diamond cubic tin, (001) in-plane biaxial strain of -0.75% / PBEsol / density of states within about 0.2 eV of the Fermi level 0.069 states/eV per atom / energy relative to the unstrained cell 0.710 meV/atom / mean in-plane stress, positive in tension -0.448 GPa
BaAs₂ in P6/mmm, fixed BaSi₂ cell / r2SCAN+D3(BJ) / density of states within about 0.2 eV of the Fermi level 0.306 states/eV per atom